Simulation summary

As2CsNi2 in I4/mmm
functional: r²SCAN
average volume per atom: 22.9 Å3/atom

Al-doped Ge with a doping level of 10^19.9 cm⁻³ and a growth temperature of 850 °C
functional: VASP (PBEsol with hybrid band edges)
remark: in holes, at the solubility limit
common logarithm of the doping limit per cubic centimetre: 20.41

Bi in Si(001) at +1.5% strain under Br at Δμ = −0.45 eV
functional: VASP (PBE)
E_surf: 0.730 J/m2
clearing potential Δμ_clear: -0.963 eV
mean surface stress ⟨f⟩: -0.0502 N/m
distance to the nearest phase transition: 0.47 eV
energy of segregation: -2.01 eV

BaGa in Cmcm
functional: r2SCAN+rVV10
formation energy per atom: -0.45 eV/atom

Cu with 0.09% Ta, 40 nm grains and Σ5(100) twist boundaries
functional: our DFT code (PBE) with saddles
self-diffusion activation energy in the solute-covered boundary: 1.18 eV
solute retained in the grain interiors: 0.005 at%
energy of segregation: -0.570 eV
log₁₀ of the lifetime τ in hours: 3.05

Pb-doped Ag (dilute limit, −0.8 GPa, 750 °C)
functional: PBEsol energies in the five-frequency model
remark: positive pressure is hydrostatic tension
activation energy for solute diffusion: 1.64 eV

Br2CaO2Pb2 in C2/m
functional: rev-vdW-DF2
formation energy per atom: -1.69 eV/atom

GaSb, doped with 10^20.1 cm⁻³ Zn, grown at 500 °C with anion share 0.7
functional: VASP (PBEsol with hybrid band edges)
log10 hole carrier concentration (cm-3): 20.10
log10 of the solubility limit in cm⁻³: 20.20
dopant supersaturation: -0.0498 eV

1e15 cm⁻³ doped Al3GaSb4 of thickness 0.65 µm
functional: PBE phonon scattering with HSE06-matched bands in an energy-diffusion equation
drift velocity of electrons at the breakdown electric field: 0.474 10⁷ cm/s

BeWO4 in F-43m
functional: PBEsol
average volume per atom: 19.9 Å3/atom

RbInO2 in R-3m
functional: r²SCAN
average volume per atom: 15.5 Å3/atom

Pd2Pt4Si3 in C2/m
functional: r²SCAN
average volume per atom: 15.4 Å3/atom

α-GaLiO2 in R-3m
functional: r²SCAN
magnetic moment: 0.00 μB/atom

As6Be4Ca3Zn2 in C2/m
functional: HSE06
calculated band gap: 1.22 eV

CsCu2S2 in I4/mmm
functional: PBE
magnetic moment: 0.00 μB/atom

CaPtZn in Pnma
functional: r²SCAN
magnetic moment: 0.00 μB/atom

BaBe2S3 in Cmcm
functional: r2SCAN+rVV10
average volume per atom: 19.8 Å3/atom

AgInTe2 in I-42d
functional: r2SCANh
magnetic moment: 0.00 μB/atom

Ca3La8N9H2 in C2/m, (601) surface
functional: r2SCAN+rVV10
E_surf: 0.87 J/m2

Au2PdSm in Pmn21
functional: r²SCAN
average volume per atom: 19.5 Å3/atom

GaLa2Rh3 in R-3m
functional: r2SCAN+rVV10
calculated band gap: 0.00 eV

HfO2: monoclinic HfO2 with 1 F and 2 H added, in charge state +1, structure 52a7c7
functional: our DFT code (PBEsol)
ΔE vs. initial structure: 0.11 eV

ATS-type SiO2 molecular sieve at 2 bar and 290 K
functional: PBE-D3(BJ)
energy with respect to the quartz polymorph: 10.2 kJ/mol per T

Fe2PdAs2Se4 in P21/c
functional: r2SCAN+rVV10
magnetic moment: 0.00 μB/atom